Calculated properties

1. tetragonal Y<sub>2</sub>SiGeO<sub>7</sub> (space group No. 78): DFT (PBEsol) static dielectric constant 11.0
2. orthorhombic ordered Ga<sub>0.875</sub>Al<sub>0.125</sub>P<sub>0.75</sub>As<sub>0.25</sub> (space group No. 35): DFT (r2SCAN) lattice constant a 7.794 Å, lattice constant b 7.794 Å, lattice constant c 11.00 Å
3. D019 Ni<sub>3</sub>In, Ni-site Ag (Ag<sub>Ni</sub>), 8.33% Ag-doped: DFT (r2SCAN) lattice constant a 5.352 Å, lattice constant c 4.242 Å, mean distance from the doped site to its 12 nearest neighbours 2.671 Å, change in volume per atom 3.442 %
4. tetragonal LaIrSiN (space group P4/nmm, No. 129), bismuth substituting for iridium, 1 out of 8: rev-vdW-DF2 (remark: doubtful: it includes the strain energy of another functional's geometry) substitution energy 5.53 eV
5. monoclinic ordered In<sub>0.625</sub>Ga<sub>0.375</sub>Te<sub>0.5</sub>Se<sub>0.5</sub> (space group No. 8), neutral Se-site vacancy (V<sub>Se</sub>) (site 1 of 4), pure-element reservoirs, 48-atom supercell: HSE06+D3(BJ) (remark: doubtful: it includes the strain energy of another functional's geometry) formation energy 2.82 eV
6. monoclinic ordered GaTe<sub>0.125</sub>Se<sub>0.375</sub>S<sub>0.5</sub> (space group No. 6), neutral Te on the Se site (Te<sub>Se</sub>) (site 2 of 3), 32-atom host supercell: r2SCAN+D3(BJ) mean outward shift of the defect site's first shell of neighbours 0.058 Å, largest shift of a host atom 0.067 Å
7. monoclinic ordered In<sub>0.5</sub>Ga<sub>0.5</sub>Se<sub>0.75</sub>Te<sub>0.25</sub> (space group No. 6), two-dimensional (2D) nanosheet, N = 3 layers: PBEsol+D3(BJ) (remark: doubtful) ionization energy 5.56 eV
8. (0001) hexagonal Hf<sub>3</sub>ZrIn<sub>3</sub> surface (space group No. 176), 12.5 Å thick layer: DFT (r2SCAN) density of states within about 0.2 eV of the Fermi level 0.822 states/eV per atom
9. TaNbMoMn (space group F-43m): DFT (PBEsol) volume 15.2 Å³/atom
10. (110) tetragonal V<sub>4</sub>CrMn surface (space group No. 123), 8.1 Å thick layer: hybrid DFT (HSE06) density of states within about 0.2 eV of the Fermi level 0.690 states/eV per atom
11. CaLa4Te5 (space group I4/mmm), (001) surface, 16.0 Å film: hybrid DFT (HSE06) work function 2.95 eV
12. (010) monoclinic Al<sub>2</sub>NP surface (space group No. 8), 8.7 Å thick layer: DFT (r2SCAN) ionization energy 5.48 eV
13. BaAg2GeSSe3 (space group P1), neutral Ag vacancy (site 1 of 2), 32-atom cell: r2SCAN+rVV10 calculated widest gap near the Fermi level 0.837 eV, calculated gap between filled and empty levels 0.000 eV
14. LaSc3Al8 (space group P3m1), Hf substituting for Sc (next to 12 Al, 1 La and 3 Sc), 1 in 9: DFT (r2SCAN) lattice constant a 5.422 Å, lattice constant c 8.988 Å, mean distance from the doped site to its 16 nearest neighbours 3.180 Å, change in volume per atom -0.495 %
15. orthorhombic B<sub>4</sub>PAsSb<sub>2</sub> (space group No. 25), As-site Si (Si<sub>As</sub>), substitution level 1/8: DFT (r2SCAN) (remark: doubtful) substitution energy 0.37 eV
16. tetragonal ordered Ga<sub>0.25</sub>Al<sub>0.75</sub>Sb (space group No. 121), neutral Sb-site vacancy (V<sub>Sb</sub>), pure-element reservoirs, 32-atom supercell: DFT (PBEsol) (remark: doubtful) formation energy 2.93 eV
17. RbGeVCl6 (space group P312): hybrid DFT (HSE06) (remark: doubtful: it includes the strain energy of another functional's geometry) formation energy -1.49 eV/atom
18. Ti6RuFe, (100) film, about 11 Å thick ({110} on the underlying tetragonal axes), with Co for the outermost Fe: AM05 density of states within about 0.2 eV of the Fermi level 1.137 states/eV per atom
19. orthorhombic YMn2PN(1 0 0) surface (space group Cmcm, No. 63), 7.1 Å slab: r2SCAN+rVV10 density of states within about 0.2 eV of the Fermi level 0.479 states/eV per atom, spin polarisation near the Fermi level -8.88 %, largest spin moment on one atom 3.163 μB
20. hexagonal NiCl<sub>2</sub> (space group No. 186), Ni-site Sb (Sb<sub>Ni</sub>), substitution level 1/18: vdW-DF2 net spin moment of the cell 33 μB, largest spin moment on one atom 1.447 μB
21. rhombohedral Ti<sub>3</sub>Ni<sub>4</sub> (space group No. 148), Ti-site Rh (Rh<sub>Ti</sub>), substitution level 1/12: DFT-LDA density of states within about 0.4 eV of the Fermi level 0.861 states/eV per atom
22. orthorhombic ScCu<sub>2</sub>AlGa<sub>2</sub> (space group No. 66): r2SCAN+SOC formation energy -0.35 eV/atom
23. trigonal ordered In<sub>0.5</sub>Al<sub>0.5</sub>P<sub>0.5</sub>Sb<sub>0.5</sub> (space group No. 156): DFT (PBEsol) shear modulus (Hill average) 26.06 GPa, Young's modulus (Hill average) 67.88 GPa, elastic constant C11 92.49 GPa, elastic constant C12 42.45 GPa, elastic constant C13 32.08 GPa, elastic constant C33 118.3 GPa
24. 2H-TaSe<sub>2</sub> (space group No. 194), Ta-site Sr (Sr<sub>Ta</sub>), substitution level 1/8: rVV10 (remark: doubtful: the cells may differ in a second way, such as a distortion that only some of them made, so their differences needn't come from the stated change) density of states within about 0.4 eV of the Fermi level 0.638 states/eV per atom
25. (11-20) rhombohedral KInSbH surface (space group No. 160), 11.3 Å thick layer: DFT (PBEsol) ionization energy 3.95 eV
26. RuPdGa2 (space group Fm-3m): DFT (r2SCAN) density of states within about 0.2 eV of the Fermi level 0.396 states/eV per atom, mean Fermi velocity 5.112 10⁵ m/s
27. Sr2N2Cl (space group C2/c), neutral Cl-on-N antisite, 30-atom cell, from the pure elements: r2SCAN+D3(BJ)-ATM formation energy 0.58 eV
28. (100) tetragonal Zr<sub>2</sub>ZnAl surface (space group No. 139), 8.6 Å thick layer: PET-OMat-S (machine-learned potential) surface energy 1.43 J/m2
29. trigonal HfPtS<sub>2</sub>Se<sub>2</sub> (space group No. 156), Se-site Te (Te<sub>Se</sub>) (next to 3 Pt), substitution level 1/8: r2SCAN+D3(BJ) substitution energy 0.26 eV
30. (110) monoclinic Tl<sub>2</sub>WCl<sub>4</sub>Br<sub>2</sub> surface (space group No. 12), 11.4 Å thick layer: MS0 (remark: doubtful: it includes the strain energy of another functional's geometry) surface energy 0.06 J/m2
31. CsRb3K2Bi2 (space group P3m1): LC-ωPBE calculated widest gap near the Fermi level 4.326 eV, calculated gap between filled and empty levels 4.326 eV
32. CaHf4S8 (space group R-3m), Ti substituting for Hf (site 1 of 2), 1 in 8: PBEsol+DMFT largest lasting moment of a d shell in the paramagnet 0.682 μB, largest instantaneous moment of a d shell 1.619 μB